DFT results

## hexagonal Ge2 Mg4 Pd1 Pt1 (P-6m2)
PBEsol results
E_form: -0.52 eV atom⁻¹

## LuMnNO (P4/mmm)
PBEsol results
remark: not the ground state
E_form: -1.63 eV atom⁻¹

## monoclinic Cd1 Mg1 S1 Te3 Zn2 (Cm)
r²SCAN results
E_form: -0.75 eV atom⁻¹

## orthorhombic As2 B4 In1 P3 (Imm2)
r²SCAN results
E_form: -0.12 eV atom⁻¹

## Al2B5N6P (R3m)
r²SCAN+SOC results
E_form: -0.84 eV atom⁻¹

## Sr3LaY3O9 (R3)
r²SCAN results
E_form: -3.43 eV atom⁻¹

## tetragonal CsNbO3 (cesium niobate) (P4mm)
r²SCAN results
E_form: -2.73 eV atom⁻¹

## trigonal C2 N1 Zr3 (P-3m1)
HSE06 results
E_form: -1.35 eV atom⁻¹

## orthorhombic Al2 Ba1 Mg1 Si1 (Imm2)
HSE06 results
remark: doubtful: it includes the strain energy of another functional's geometry
E_form: -0.29 eV atom⁻¹

## Cu2Al2SeSTe2 (C2)
r²SCAN+D3(BJ)-ATM results
E_form: -0.60 eV atom⁻¹

## orthorhombic As1 Ga4 P3 (Amm2)
r²SCAN results
E_form: -0.50 eV atom⁻¹

## monoclinic Ge2 S1 Se1 Sn1 Te1 (Cm)
PBEsol results
E_form: -0.24 eV atom⁻¹

## LaZrBi (P4/nmm)
rVV10 results
E_form: -0.56 eV atom⁻¹

## monoclinic Nb1 Si6 Ta1 Ti1 (P2)
HSE06 results
E_form: -0.59 eV atom⁻¹

## La2IrAg (P21/m)
BEEF-vdW results
E_form: -0.60 eV atom⁻¹

## tetragonal Fe1 Sb1 Zn1 (P4/nmm)
PBEsol results
E_form: -0.02 eV atom⁻¹

## rhombohedral Au1 Li3 Se2 (R-3c)
r²SCAN results
E_form: -1.06 eV atom⁻¹

## tetragonal Se2 V3 (I4/mmm)
r²SCAN results
remark: doubtful: it includes the strain energy of another functional's geometry
E_form: -0.61 eV atom⁻¹

## monoclinic P3 Sb1 Si2 Zn2 (C2)
PBEsol results
E_form: -0.19 eV atom⁻¹

## tetragonal Ag1 Al2 Cu1 S4 (I-42m)
LDA results
E_form: -0.90 eV atom⁻¹

## orthorhombic N4 Ti5 Zr3 (Imm2)
PET-OMat-S (machine-learned potential) results
E_form: -1.30 eV atom⁻¹

## rhombohedral Au3 C6 Li1 Na2 (R32)
LDA results
E_form: 0.54 eV atom⁻¹

## tetragonal Au2 In3 Sc2 Zn1 (P-4m2)
PBEsol results
E_form: -0.43 eV atom⁻¹

## HfGa5 (Cmmm)
LAK results
remark: doubtful: it includes the strain energy of another functional's geometry
E_form: -0.08 eV atom⁻¹